Compound, Symmetry, System, Method, Volume in PBEsol [Å³ per atom], Formation energy in PBEsol [eV per atom]
Hf₁₅Ti₄₇TaSi, Pm, compare: mixture, DFT (PBEsol), 17.81, 0.010